DFT results

Crystal  Method  Minimum adsorbate–surface C–Ru distance [Å]  Minimum adsorbate–surface H–Ru distance [Å]  Minimum adsorbate–surface O–Ru distance [Å]  Longest C-C bond length in the adsorbate [Å]  Length of the C–H bond in the adsorbed state [Å]  Length of the C–O bond in the adsorbed state [Å]
adsorbed cyclo[C(C(CH2)(CH3))CH(O)CHC(CH2)CHCH] on the Ru(0001) surface  rev-vdW-DF2  2.15  1.96  1.99  1.54  1.15  1.42